Calculated properties

formula & system & functional & remark & shortest Ti–Si bond [angstrom] & maximum bond distance r_max(Ti–Si) [angstrom] & surface–adsorbate Ti–Cl bond length [angstrom] & surface–adsorbate Ti–Si bond length [angstrom] \\
\hline
pristine C54 TiSi2(001) & surface Ti atom (bonded to 8 Si, and to Cl and Si of the adsorbate; 0.1 Å above the adsorbate-free surface's top heavy atom; one of 2 alike) beside reacted Si2Cl6 (split into Cl2Si2 (on Si and Ti), 3 × Cl (on Ti) and Cl (on Si and Ti)), 0.64 nm⁻² coverage & r2SCAN+rVV10 & the thin slab distorts; the surface is metastable, as it has a lower form; other products may be lower & 2.57 & 3.07 & 2.32 & 2.89 \\